A surface Ti atom (bonded to 5 O, and to F of the adsorbate; 0.4 Å below the adsorbate-free surface's top heavy atom; one of 2 alike) beside reacted XeF2 (split into Xe (with no bond to the surface) and 2 × F (on Ti)) on clean anatase TiO2(101) (coverage 0.86 per nm²) was studied in HSE06 ΔSCF on r2SCAN+rVV10 geometries (remark: its lab check passed, but had no case like this; its calibration, in a metal, may not carry over; other products may be lower; less sure, as electrons probably drifted into a level that the hole pulls down; less sure for a transition metal in a compound), where its Ti 2p3/2 core ionization energy (relative to the vacuum level of the surface with no adsorbate, calibrated using one experimental peak) equals 463.76 eV.
Within PBEsol ΔSCF on r2SCAN+rVV10 geometries, a surface Ti atom (bonded to 5 N, and to C of the adsorbate; 0.1 Å below the adsorbate-free surface's top heavy atom) beside intact adsorbed MgCp2 on bare TiN(100) (coverage 0.86 per nm²) (remark: its lab check passed, but had no case like this; partly dissociated, with a bond stretched by over 18%; its calibration, in a metal, may not carry over) is found to have a Ti 2p3/2 BE (vs. E_F, one-point calibration to experiment) of 454.85 eV.